{"compound": "Cd3Zn2Se4Te", "space_group": "Cm, monoclinic", "system": "neutral vacant Cd site (site 3 of 3), 30-atom cell", "method": "optB88-vdW", "calculated energy gap between occupied and unoccupied states [eV]": 0.000}
{"compound": "galena (PbS)", "system": "Ir atom occupying a Pb lattice site, 25% Ir", "method": "rev-vdW-DF2", "calculated energy gap between occupied and unoccupied states [eV]": 0.000}
{"compound": "argyrodite Li6PO5Cl", "system": "neutral vacant Li site, 52-atom cell", "method": "evGW@r2SCAN", "calculated energy gap between occupied and unoccupied states [eV]": 4.933}
{"compound": "RbSO2H", "space_group": "C2/m, monoclinic", "system": "neutral vacant Rb site (5-fold site), 40-atom cell", "method": "r²SCAN", "calculated energy gap between occupied and unoccupied states [eV]": 0.153}
{"compound": "Pb3SnSe4", "space_group": "I4/mmm, tetragonal", "system": "neutral interstitial Li, 32-atom cell", "method": "HSE", "calculated energy gap between occupied and unoccupied states [eV]": 0.000}
{"compound": "MoPO5", "space_group": "P4/n, tetragonal", "method": "HSE06@PBE", "calculated energy gap between occupied and unoccupied states [eV]": 2.377, "largest local spin magnetic moment μ_spin [μ_B]": 0.821}
{"compound": "Hf3Sn2S3Se7", "space_group": "P3m1, trigonal", "system": "Sb atom occupying a S lattice site (site 2 of 3), 1 in 9", "method": "r2SCAN+D3(BJ)-ATM", "calculated energy gap between occupied and unoccupied states [eV]": 0.000}
{"compound": "ZrSn2S3Se3", "space_group": "P3m1, trigonal", "system": "Cl atom occupying a S lattice site (site 3 of 3), 1 in 12", "method": "r2SCAN+D3(BJ)", "calculated energy gap between occupied and unoccupied states [eV]": 0.000}
{"compound": "ordered Sn0.375Ge0.25Si0.375", "space_group": "Pmm2, orthorhombic", "method": "HSE", "calculated energy gap between occupied and unoccupied states [eV]": 0.099}
{"compound": "ordered InTe0.25S0.75", "space_group": "Pm, monoclinic", "system": "Ge atom occupying an In lattice site (site 3 of 4), 25% Ge", "method": "r2SCAN+D3(BJ)-ATM", "calculated energy gap between occupied and unoccupied states [eV]": 0.000}
{"compound": "ordered Sn0.5Si0.125Ge0.375", "space_group": "Pm, monoclinic", "system": "neutral vacant Ge site (next to 1 Si and 3 Sn), 32-atom cell", "method": "LDA", "calculated energy gap between occupied and unoccupied states [eV]": 0.000}
{"compound": "CaLa2RuO6", "space_group": "P21/c", "system": "Ag substituting for Ca, 1 in 4", "method": "LDA", "calculated energy gap between occupied and unoccupied states [eV]": 0.000}
{"compound": "scheelite-type YVO4", "system": "Er atom occupying an Y lattice site, 1 in 8", "method": "HSEsol", "calculated energy gap between occupied and unoccupied states [eV]": 4.317, "total magnetization of the cell [μ_B]": 3, "largest local spin magnetic moment μ_spin [μ_B]": 2.976}
{"compound": "Cu2CdSnS2Se2", "space_group": "Fmm2, orthorhombic", "system": "Te atom occupying a Se lattice site, 1 in 8", "method": "HSE12s+SOC", "calculated energy gap between occupied and unoccupied states [eV]": 0.994}
{"compound": "Cd3STe2", "space_group": "P3m1, trigonal", "method": "GGA-PBEsol", "calculated energy gap between occupied and unoccupied states [eV]": 0.116}
{"compound": "ScTl2BiSe4", "space_group": "P2/m, monoclinic", "system": "neutral antisite Bi on the Tl sublattice (site 1 of 2), 32-atom cell", "method": "HSEsol", "calculated energy gap between occupied and unoccupied states [eV]": 0.276, "total magnetization of the cell [μ_B]": 0.000, "largest local spin magnetic moment μ_spin [μ_B]": 0.000}